First-principles data

The neutral Ga vacancy (V(Ga)) in Mg2Ir2Ga in P4/mbm (40-atom supercell) was studied in hybrid DFT (HSE06), where its average DOS within approximately ±0.4 eV of the Fermi level equals 0.302 states/eV per atom. A neutral W antisite on the Ge site (W(Ge)) in W3MoGe2Si6 in C2/m (36-atom supercell) was studied in DFT-PBEsol, where its average DOS within approximately ±0.4 eV of the Fermi level equals 0.262 states/eV per atom. Within DFT-PBEsol, Al4NPAs2 in Pmm2 is found to have an average DOS within approximately ±0.4 eV of the Fermi level of 0.053 states/eV per atom. Within SOGGA, Sb at the Cu position (Sb(Cu)) in CaCu2O3 in Pmmn (1 out of 16) is found to have an average DOS within approximately ±0.4 eV of the Fermi level of 0.319 states/eV per atom. Within v2-sregTM, a neutral Se vacancy (site 4 of 4) in W2MoVSe8 in Pmm2 (24-atom cell) (remark: doubtful: the cells may be in different spin or electronic states, so their differences needn't come from the stated change) is found to have an average DOS within approximately ±0.4 eV of the Fermi level of 0.255 states/eV per atom. MnFe2Pt2Ni5 in P4/mmm was studied in WC, where its average DOS within approximately ±0.4 eV of the Fermi level equals 1.307 states/eV per atom, its spin polarisation of the electronic states near the Fermi level equals -21.53 % and its largest atomic spin magnetic moment equals 2.918 μ_B. The neutral Ir vacancy (V(Ir)) in IrInO4 in P2/c (24-atom supercell) was studied in DFT (r2SCAN), where its average DOS within approximately ±0.4 eV of the Fermi level equals 0.654 states/eV per atom. The neutral As self-interstitial (As(i)) in TiNbCAs in P6_3mc (32-atom supercell) was studied in MS2, where its average DOS within approximately ±0.4 eV of the Fermi level equals 0.342 states/eV per atom. Within DFT-PBEsol, the neutral Ti vacancy (V(Ti)) (site 1 of 2) in Ti2PdSi2 in C2/m (30-atom supercell) is found to have an average DOS within approximately ±0.4 eV of the Fermi level of 0.610 states/eV per atom. Within hybrid DFT (HSE06), Mg at the W position (Mg(W)) in WRh3 in P6_3/mmc (1 out of 6) is found to have an average DOS within approximately ±0.4 eV of the Fermi level of 0.506 states/eV per atom. Within DFT-PBEsol, Ti substituting for Nb in Nb4O5 in P42/nmc (1 in 16) is found to have an average DOS within approximately ±0.4 eV of the Fermi level of 0.359 states/eV per atom. Within DFT (r2SCAN), Hf at the Al position (Hf(Al)) in beta1-Cu3Al (1 out of 8) is found to have an average DOS within approximately ±0.4 eV of the Fermi level of 0.308 states/eV per atom. Within r2SCAN+D3(BJ), TaNbPt3S2Se8 in Cm is found to have an average DOS within approximately ±0.4 eV of the Fermi level of 0.310 states/eV per atom and an energy relative to the composition-weighted average of Ta2Pt3S2Se8 and Nb2Pt3S2Se8 in their C2/m forms of -0.347 meV/atom. Within TM, a neutral In vacancy (site 2 of 2) in In2AlSb3 in Pmmn (24-atom cell) is found to have an average DOS within approximately ±0.4 eV of the Fermi level of 0.414 states/eV per atom. Hf4PtSe6Te4 in P3m1 was studied in DFT (LDA), where its average DOS within approximately ±0.4 eV of the Fermi level equals 0.244 states/eV per atom. A neutral Hf antisite on the Ru site (Hf(Ru)) in HfRuFeGa in F-43m (32-atom supercell) was studied in DFT (r2SCAN) (remark: doubtful), where its average DOS within approximately ±0.4 eV of the Fermi level equals 0.538 states/eV per atom, its spin polarisation of the electronic states near the Fermi level equals -50.33 %, its cell spin magnetic moment equals 6.176 μ_B and its largest atomic spin magnetic moment equals 1.789 μ_B.